At the r2SCAN+U level, V<sub>2</sub>CuO<sub>6</sub> (C2/c) shows a volume of 11.2 Å³ per atom.